r²SCAN predicts that the (10-10) surface of BaMg6Ag4 (P-6m2) (ending in 2 Mg over Ag and, on the other side, ending in Ba over Mg) has a γ$_{avg}$ of 0.70 J/m^2 and a half the trace of the mean surface stress tensor (tensile positive) of 1.0 N/m.